{"compound": "alpha-alumina", "space_group": "R3̄c, rhombohedral", "system": "complex formed by a substitutional La impurity at the Al site and a substitutional Zr impurity at the Al site, charge -1, spin 1, about C1 symmetry, nucleus: Al with 6 O at 1.83 to 2.03 Å, 3.53 Å from the atom with the most spin", "method": "r2SCAN on HSE06 geometries", "²⁷Al C_Q [MHz]": -7.67, "local spin population from Voronoi analysis [electrons]": 0.005}